compound	symmetry	case	method	remark	result	lab value
Ti₃Ni₂Au₃	No. 189	gold-site platinum (Pt(Au)), 1 in every 9 substituted	GGA-PBEsol	-	substitutional energy -0.81 eV	-
lithium manganese dioxide (LiMnO₂)	No. 70	lithium-site magnesium (Mg(Li)), 1 in every 8 substituted	r²SCAN+rVV10	-	calculated energy separation between the highest filled and lowest empty states 0.247 eV	-
FeCo5Ni2	I4/mmm	(100) surface, 3.5 Å film	GGA-PBEsol	-	surface formation energy 2.80 J/m2	-
Ca₃Au₄Zn₇	No. 2	neutral zinc on the gold site (Zn(Au)) (5-fold site), 28-site supercell, all Δμ = 0 relative to the elemental phases	HSE	doubtful: it includes the strain energy of another functional's geometry	formation enthalpy 0.95 eV	-
Ti₃Ga₂N	No. 213	-	BEEF-vdW	-	formation enthalpy -0.87 eV atom⁻¹	-
(110) RaPo surface	No. 225	d_slab = 12.9 Å	HSE12	doubtful: it includes the strain energy of another functional's geometry	surface formation energy 0.48 J/m2	-
Ni₂As	No. 225	-	SOGGA	-	lowest zone-center optical phonon frequency (negative if imaginary) 211.1 1/cm	-
MgLaNiAl	-	film with its surfaces parallel to the (110) planes, ~8 Å thick, indexed on the ordered crystal's axes, outermost Al replaced by In	r²SCAN	-	calculated energy band gap 0.00 eV	-
(112̄0) BaCa₂Br₆ surface	No. 162	d_slab = 11.0 Å	HSE	-	conduction band minimum below the vacuum level 2.29 eV	-
MgTiN₂	No. 62	-	HSE	-	density 3.667 g/cm³; average distance from each atom to its closest neighbor 1.964 Å; a 6.056 Å; lattice parameter b 4.242 Å; c-axis length 7.064 Å; mean interatomic distance between magnesium and its 4 nearest neighbouring atoms 2.119 Å	-
(112̄0) Ca₅ZnPb₃ surface	No. 193	d_slab = 9.4 Å	r²SCAN+SOC	-	work function φ 3.38 eV	-
PuPt2Si2	P4/nmm	(100) surface, 8.4 Å film	DFT-LDA	not the ground state	electronic DOS in a window of about ±0.2 eV centered on the Fermi energy 2.423 states/eV per atom; spin polarisation near the Fermi level 82.41 %; largest local spin magnetic moment μ_spin 5.072 Bohr magnetons	-
TlFeSe2	C2/m	(100) surface, 10.3 Å film	r²SCAN	not the ground state; doubtful: it includes the strain energy of another functional's geometry	surface formation energy 0.21 J/m2	-
B-ditantalum pentoxide	No. 15	tantalum-site iridium (Ir(Ta)), 12.5% Ir substitution	HISS	doubtful	calculated widest gap in the density of states around E_F 2.395 eV	undoped Ta2O5 (phase not stated): band gap 4.2 eV (300 K)
CoTi₂Si₂	No. 127	-	r²SCAN	-	formation enthalpy -0.74 eV atom⁻¹	-
(100) Fe₂TlS₂ surface	No. 139	d_slab = 7.3 Å	r²SCAN	-	electronic DOS in a window of about ±0.2 eV centered on the Fermi energy 0.584 states/eV per atom	-
Al₅NP₄	No. 82	neutral aluminum-site vacancy (V(Al)) (next to 4 P), 30-site supercell, all Δμ = 0 relative to the elemental phases	MACE-MPA-0+D3(BJ) (machine-learned potential)	-	formation enthalpy 3.88 eV	-
Ti₅As₃	No. 193	neutral arsenic-site vacancy (V(As)), 32 atoms per supercell	DFT-LDA	-	electronic DOS in a window of about ±0.4 eV centered on the Fermi energy 0.936 states/eV per atom	-
PtSSe	-	Te substituting for Se (site 2 of 3) in a sheet, 1 in 9	r²SCAN+D3(BJ)	doubtful: it includes the strain energy of another functional's geometry	substitutional energy 0.25 eV	-
(010) Fe₅Ni surface	No. 12	d_slab = 3.6 Å	HSE	not the ground state	net magnetic moment μ 2.71 μB/atom	-
Rh₂Pt	No. 139	-	r²SCAN+SOC	-	formation enthalpy -0.02 eV atom⁻¹	-
Zr₃N	No. 167	neutral zirconium-site vacancy (V(Zr)), 32 atoms per supercell	GGA-PBEsol	-	electronic DOS in a window of about ±0.4 eV centered on the Fermi energy 0.845 states/eV per atom	-
(100) Si₃Ge₂Sn surface	No. 119	H-capped slab of thickness 8.0 Å	MACE-MPA-0 (machine-learned potential)	-	surface formation energy with respect to the bulk and H₂ molecules 0.130 J/m2	-
ordered Sn₀.₂₅Ge₀.₃₁₂₅Si₀.₄₃₇₅	No. 8	silicon-site phosphorus (P(Si)) (site 1 of 7), 1 in every 14 substituted	r²SCAN+rVV10	-	electronic DOS in a window of about ±0.4 eV centered on the Fermi energy 0.161 states/eV per atom	-
NiSe₂V₂O₁₀	No. 2	neutral oxygen-site vacancy (v(O)) (site 5 of 5), 30 atoms per supercell	DSH	doubtful	calculated widest gap in the density of states around E_F 3.510 eV	-
TiPtAl	No. 194	neutral aluminum on the titanium site (Al(Ti)), 36 atoms per supercell	r²SCAN	-	electronic DOS in a window of about ±0.4 eV centered on the Fermi energy 0.660 states/eV per atom	-
zirconium(IV) telluride (ZrTe₂)	No. 12	(110)-oriented surface, d_slab = 10.7 Å	GGA-PBEsol	-	average distance from each atom to its closest neighbor 2.828 Å; distance between the top and bottom atomic planes of the slab 10.19 Å; minimum interatomic distance 2.765 Å	-
6R-tantalum disulphide	-	tantalum-site cadmium (Cd(Ta)) (site 2 of 2), 1 in every 8 substituted	r²SCAN+rVV10	-	electronic DOS in a window of about ±0.4 eV centered on the Fermi energy 0.423 states/eV per atom	-
CaCu₃Si₃GeO₁₂	No. 148	-	HSE	-	net magnetic moment μ 0.15 μB/atom	-
(110) CdSbO₂Cl surface	No. 11	d_slab = 9.9 Å	r²SCAN	-	conduction band minimum below the vacuum level 3.58 eV	-
Hf2ZrS4Te2	P3m1	neutral Hf-on-Zr antisite, 36-atom cell, from the pure elements	PET-OMAD-S (machine-learned potential)	doubtful: it includes the strain energy of another functional's geometry	formation enthalpy 0.08 eV	-
Fe₂Co₃Ni₂	No. 160	-	PET-OMat-S (machine-learned potential)	-	formation enthalpy 0.02 eV atom⁻¹	-